| formula | system | functional | remark | ΔE_V = E_V(Si) − E_V(a-SiO2) [eV] | conduction-band discontinuity ΔE_c, amorphous SiO2 minus Si [eV] |
|---|---|---|---|---|---|
| stack of HfO2/nitrided SiO2 on Si(001) | interface 1, the upper (001) face of Si against SiO2 | HISS | one small model of the interface; the same calculation in HSE06 missed its lab check | 4.27 | 2.86 |
| SiO2/Si(111) stack | interface 1 | HISS | one small model of the interface; the same calculation in HSE06 missed its lab check | 4.00 | 3.14 |